decomposition of surface-bound CH₃CH(CH₃)OH to surface-bound CH₃C(CH₃)OH and H on Ru(0001) with 9.8 coadsorbed CO per nm², 1.02 nm² cell by RPBE//rev-vdW-DF2 (remark: the barrier may be too high, as the path starts above the reactants' lowest state; the barrier may be too low, as DFT didn't follow the whole path; any barrier to entering the layer is left out) => energy of the transition state relative to the gas-phase reactant 1.85 eV